1. pristine α-Al2O3(0001), O atom (in CHO2; bonded to C; accepting an H bond from O) of reacted HCOOH (split into CHO2 (on Al) and H (on O)), 0.73 nm⁻² coverage: HSE06 ΔSCF on r2SCAN+rVV10 geometries (remark: not checked against measurements; other products may be lower) O 1s binding energy shift relative to O bonded to C in gas-phase HCOOH -2.09 eV